r²SCAN+rVV10 gives Ti(0001) (P6<sub>3</sub>/mmc) on top of VN(100) (Fm-3m) a separation work of 4.20 J m⁻², a minimum distance across the interface d<sub>min</sub> of 1.98 Å and a contact potential difference of 0.94 eV.

r²SCAN with hybrid band edges predicts that a-SiO<sub>2</sub> on an InGaP<sub>2</sub> substrate (remark: a learned potential made the glass; this method failed its lab check) has a ΔE<sub>c</sub> (insulator relative to the semiconductor) of 3.939 eV and a ΔE<sub>v</sub> (semiconductor relative to the insulator) of 4.15 eV.

r²SCAN with hybrid band edges gives a-In<sub>0.5</sub>Ta<sub>0.5</sub>O<sub>1.71</sub>N<sub>0.19</sub> on a 4H-SiC substrate (remark: a learned potential made the glass) a ΔE<sub>v</sub> (semiconductor relative to the insulator) of 1.704 eV.

r²SCAN+rVV10 with HSE06 band edges predicts that a W(100) (Pm-3n) contact on MgCN<sub>2</sub>(01-12) (R-3m) (remark: this method failed a lab check: a barrier's change between two metals on one substrate) has an n-SBH of 1.86 eV and a p-SBH of 3.16 eV.